Calculated properties

Compound & Symmetry & Case & Theory & Remark & Relative energy (above r2SCAN's most stable site, which has P next to 4 Si and 4 Ti, host Si displaced off the lattice sites; without zero-point energy) [eV] \\
\hline
TiSi$_{2}$ & No. 70 & phosphorus interstitial ($\mathrm{P_{i}}$), another low site, P takes a site of Si and pushes that atom out, P next to 5 Si and 5 Ti, host Si displaced off the lattice sites, 0.21 Å from the nearest ideal Si site & RPBE on rescaled r²SCAN geometries & not checked against measurements; a lower, broken-up form of the interstitial isn't counted & -0.01 \\